First-principles data

With r2SCAN with spin–orbit coupling, we obtain for tetragonal molybdenum monoboride (remark: not checked against measurements) a total Fermi surface area, summed over both spins of 29.2 Å⁻², an average Fermi velocity of 6.52 ×10⁵ m/s and an electronic density of states at the Fermi energy, N(E$_{F}$) of 0.310 states/(eV atom).